Calculated properties

compound & space group & method & result \\
\hline
trigonal Ba₃Cu₂Cd₂Sb₄ & P3̄m1 & r2SCAN+rVV10 & nearest neighbours (Cu–Sb) 2.70 Å; nearest neighbours (Cd–Sb) 2.85 Å; nearest neighbours (Ba–Sb) 3.46 Å \\
orthorhombic Sr₂PaSe₄ & Pbam & r2SCAN+rVV10 & nearest neighbours (Pa–Se) 2.82 Å; nearest neighbours (Sr–Se) 3.08 Å \\
orthorhombic ScNiRh & Imma & DFT-r2SCAN & nearest neighbours (Ni–Ni) 2.40 Å; nearest neighbours (Ni–Rh) 2.50 Å; nearest neighbours (Sc–Rh) 2.86 Å \\
orthorhombic Tl₂NiCl₃F & Immm & r2SCAN+U & nearest neighbours (Ni–F) 2.01 Å; nearest neighbours (Ni–Cl) 2.41 Å; nearest neighbours (Tl–Cl) 3.14 Å \\
monoclinic Na₃V₃O₈ & C2/m & r2SCAN+U & nearest neighbours (V–O) 1.65 Å; nearest neighbours (Na–O) 2.24 Å \\
monoclinic LaBeTiN₃ & P2₁/m & DFT-r2SCAN & nearest neighbours (Be–N) 1.70 Å; nearest neighbours (Ti–N) 2.03 Å; nearest neighbours (La–N) 2.48 Å \\
Sc4Ni2Cu & R-3m & DFT-r2SCAN & nearest neighbours (Sc–Ni) 2.68 Å; nearest neighbours (Sc–Cu) 2.76 Å \\
KPb(CO3)2 & C2/c & DFT-r2SCAN & nearest neighbours (C–O) 1.27 Å; nearest neighbours (Pb–O) 2.36 Å; nearest neighbours (K–O) 2.75 Å \\
Rb2TcO4 & Pnma & DFT-r2SCAN & nearest neighbours (Tc–O) 1.76 Å; nearest neighbours (Rb–O) 2.76 Å \\
triclinic C₁₁H₈Cl₂N₂OS & P1̄ & r2SCAN+rVV10 & nearest neighbours (C–Cl) 1.73 Å \\
orthorhombic EuNi₂Ga₃ & Cmcm & DFT-r2SCAN & nearest neighbours (Ni–Ga) 2.37 Å; nearest neighbours (Eu–Ga) 3.14 Å \\
BaLa5Bi6 & C2/m & r2SCAN+rVV10 & nearest neighbours (La–Bi) 3.25 Å; nearest neighbours (Ba–Bi) 3.45 Å \\
CaTi4Rh5 & P4/mmm & DFT-r2SCAN & nearest neighbours (Ti–Rh) 2.55 Å; nearest neighbours (Ca–Ca) 3.08 Å \\
C7H6ClN3 & P21/c & r2SCAN+rVV10 & nearest neighbours (C–H) 1.08 Å; nearest neighbours (N–N) 1.29 Å; nearest neighbours (C–N) 1.36 Å; nearest neighbours (C–Cl) 1.82 Å \\
orthorhombic MgPd₃Au₄ & C222 & DFT-r2SCAN & nearest neighbours (Pd–Au) 2.80 Å; nearest neighbours (Mg–Au) 2.82 Å \\
monoclinic RbTlSn₂Br₆ & C2/c & r2SCAN+rVV10 & nearest neighbours (Sn–Br) 2.67 Å; nearest neighbours (Tl–Br) 3.30 Å; nearest neighbours (Rb–Br) 3.40 Å \\